[r²SCAN] CoNiCu8 (space group P2/m): mean bond length between the Co site and its 12 nearest neighbours = 2.517 Å